DFT results

Within MACE-MPA-0 (machine-learned potential), AgAuSn (space group I4/mmm) is found to have a lowest optical phonon at the zone centre (negative if imaginary) of 39.41 cm⁻¹.

LiBiF4 (space group R-3m) was studied in PBE+D3, where its lowest optical phonon at the zone centre (negative if imaginary) equals -195.3 cm⁻¹.

HgS (mercury sulfide) (space group P6$_3$mc) (+1.5% biaxial strain parallel to (0001)) was studied in DFT-PBEsol, where its lowest optical phonon at the zone centre (negative if imaginary) equals 22.50 cm⁻¹.

Cd1 Te3 Zn2 (space group I-4m2) (+4.5% shear deformation between [001] and [110]) was studied in DFT (LDA), where its lowest optical phonon at the zone centre (negative if imaginary) equals 33.71 cm⁻¹.

LuTaO$_4$ (lutetium tantalate) (space group P2/c) was studied in CHGNet 0.3.0 (machine-learned potential), where its lowest optical phonon at the zone centre (negative if imaginary) equals 76.73 cm⁻¹.

GaAlSe3 (space group R-3) was studied in DFT-PBEsol, where its lowest optical phonon at the zone centre (negative if imaginary) equals 62.82 cm⁻¹.

Within DFT-PBEsol, Ge1 O4 Si1 (space group Cmmm) (+1% biaxial strain parallel to (001)) is found to have a lowest optical phonon at the zone centre (negative if imaginary) of 184.8 cm⁻¹ and a mean electronic relative permittivity of 3.911.

As2 Ga1 Sb1 (space group P3m1) was studied in DFT (LDA), where its lowest optical phonon at the zone centre (negative if imaginary) equals 20.24 cm⁻¹.

Within DFT-PBEsol, As2 Ga1 In2 N1 (space group P3m1) is found to have a lowest optical phonon at the zone centre (negative if imaginary) of 37.20 cm⁻¹.

Within DFT-PBEsol, AuAgZn2 (space group Fm-3m) (+1.6% biaxial strain in the (001) plane) is found to have a lowest optical phonon at the zone centre (negative if imaginary) of 94.06 cm⁻¹.

A sheet of VS2 (+1.5% uniaxial strain in its plane, at right angles to a shortest lattice vector) was studied in DFT-r2SCAN, where its lowest optical phonon at the zone centre (negative if imaginary) equals 196.8 cm⁻¹.

Within PBE+D3, Al4 Ba1 (space group I4/mmm) (+4.5% biaxial strain parallel to (001)) is found to have a lowest optical phonon at the zone centre (negative if imaginary) of 62.93 cm⁻¹.